DFT results

| Compound | Symmetry | Theory | Result |
|---|---|---|---|
| Ba₃PdAs₄ | Immm, orthorhombic | r2SCAN+rVV10 | average Bader volume of Ba 29.3 Å3; average Bader volume of Pd 25.6 Å3; average Bader volume of As 31.9 Å3 |
| Ba₂NiF₆ | P3̄m1, trigonal | r2SCAN+U | total magnetic moment per atom 0.00 μB/atom |
| NaBi₂NbO₆ | P2₁/c, monoclinic | r2SCAN meta-GGA | energy above hull (E_hull) 37 meV atom⁻¹; cohesive energy 4.89 eV/atom; volumetric mass density 7.60 g/cm^3; E_form (SOC) -1.882 eV/atom |
| AgTiS2 | P63/mmc | r2SCAN meta-GGA | nearest-neighbour Ag–S distance 2.41 angstrom; nearest-neighbour Ti–S distance 2.43 angstrom |
| Y₂ScZnN | P4/mmm, tetragonal | r2SCAN meta-GGA | magnitude of the N quadrupole coupling constant 0.332 MHz; highest nuclear quadrupole resonance frequency of nitrogen 0.249 MHz |
| C₁₂H₁₂AgN₃O₅ | P1̄, triclinic | r2SCAN+rVV10 | N 2p orbital occupancy per atom 3.1; barycentre of the filled part of the N 2p band referenced to the valence band edge Ev -5.18 eV; H 1s orbital occupancy per atom 0.7; barycentre of the filled part of the H 1s band referenced to the valence band edge Ev -6.23 eV |
| SbTe₂ | P3̄m1, trigonal | r2SCAN+rVV10 | lightness in the CIE L*a*b* color space 79; CIE a* -5; b* value -9; metric chroma C*ab 10 |
| MnPt6Zn | P4/mmm | r2SCAN meta-GGA | unscreened Drude plasma frequency ħω_p 5.76 eV; plasmonic figure of merit −ε′/ε″ at 633 nm 0.21; solar energy absorption of an opaque layer 32 %; visible light transmission (VLT) through a 10 nm film 17 %; width of the hyperbolic region 0.00 eV; ⟨ε2^inter⟩ (800–2500 nm) 44 |